We ran HSE06 ΔSCF on r2SCAN+rVV10 geometries on a C atom (in C9H24HfN3; bonded to 3 H and N; one of 3 alike) of the adsorbed product of the step O-H* + Hf(NEtMe)4 → O-Hf(NEtMe)3* + HNEtMe on OH-terminated α-cristobalite SiO2(101) bearing 4.9 single Si–OH groups per square nanometer (adsorbed at an areal density of 0.61/nm²) (remark: not checked against measurements; the product may have lower forms) and found that its core-level C 1s binding-energy shift (relative to C bonded to 3 H and N in gaseous Hf(NEtMe)4, a mean over 4 such atoms) is -0.24 eV.
When a Pt substitutional in diamond (C) (defect charge -1, electron spin 3/2, local symmetry close to T_d) is calculated with HSE, the net spin on all the C atoms is 2.09 electrons and the net spin on all the Pt atoms is 0.91 electrons.